Simulation summary

* Cu₃Mg₂SbO₆ [R3̄c], at 300 K: DFT (r2SCAN) κL,a 14 W/mK, lattice thermal conductivity κl in the b direction 14 W/mK, lattice thermal conductivity along the c axis 17 W/mK
* stannite Cu₂CdSiTe₄ [I4̄2m], at 300 K: r²SCAN+rVV10 κL,a 5.4 W/mK, lattice thermal conductivity κl in the b direction 5.4 W/mK, lattice thermal conductivity along the c axis 4.2 W/mK
* KMgBO3 [P213], at 600 K: DFT (r2SCAN) lattice thermal conductivity 1.4 W/mK, lattice thermal conductivity κl in the absence of isotopic disorder 1.5 W/mK, lattice thermal conductivity at a grain size of 100 nm 1.3 W/mK, lattice component of thermal diffusivity 0.53 mm²/s, volumetric heat capacity at constant volume 2.73 MJ/(m³ K), heat-capacity-weighted anharmonic linewidth (% of frequency) 7.1
* Au2InSbSe4 [P1], at 300 K: r²SCAN+rVV10 κL,a 0.40 W/mK, lattice thermal conductivity κl in the b direction 0.54 W/mK, lattice thermal conductivity along the c axis 0.49 W/mK
* Ba4PtO6 [R-3c], at 600 K: DFT (r2SCAN) lattice thermal conductivity 1.6 W/mK, lattice thermal conductivity κl in the absence of isotopic disorder 1.6 W/mK, lattice thermal conductivity at a grain size of 100 nm 1.4 W/mK, lattice component of thermal diffusivity 0.68 mm²/s, volumetric heat capacity at constant volume 2.28 MJ/(m³ K), heat-capacity-weighted anharmonic linewidth (% of frequency) 5.0
* MnInCr4S8 [F-43m], at 300 K: DFT (r2SCAN) (remark: metallic, and in good metals electrons carry most of the heat; the lattice part leaves out scattering by electrons, so may be too high) lattice thermal conductivity 9.7 W/mK, lattice thermal conductivity κl in the absence of isotopic disorder 9.8 W/mK, lattice thermal conductivity at a grain size of 100 nm 4.7 W/mK, lattice component of thermal diffusivity 5.0 mm²/s, volumetric heat capacity at constant volume 1.95 MJ/(m³ K), heat-capacity-weighted anharmonic linewidth (% of frequency) 0.79
* Ca2LaTaN4 [Pmn21], at 600 K: DFT (r2SCAN) lattice thermal conductivity 4.5 W/mK, lattice thermal conductivity κl in the absence of isotopic disorder 4.6 W/mK, lattice thermal conductivity at a grain size of 100 nm 3.2 W/mK, lattice component of thermal diffusivity 2.1 mm²/s, volumetric heat capacity at constant volume 2.20 MJ/(m³ K), heat-capacity-weighted anharmonic linewidth (% of frequency) 3.0
* CuScTe₂ [C2/m], at 300 K: r²SCAN+rVV10 κL,a 2.1 W/mK, lattice thermal conductivity κl in the b direction 3.0 W/mK, lattice thermal conductivity along the c axis 2.1 W/mK